Computed values

| formula | symmetry | system | method | result |
|---|---|---|---|---|
| ruthenium metal | P6<sub>3</sub>/mmc | random substitution of ruthenium by palladium, concentration of 3.1 per 100 host sites | PBEsol | shortest Pd–Pd distance 2.66 Å; shortest Pd–Ru distance 2.64 Å; shortest Ru–Ru distance 2.57 Å |
| Al | Fm-3m | randomly placed Pd atoms on Al sites, 12.0 per 100 lattice sites | PBEsol | shortest Pd–Pd distance 2.86 Å; shortest Pd–Al distance 2.58 Å; shortest Al–Al distance 2.67 Å |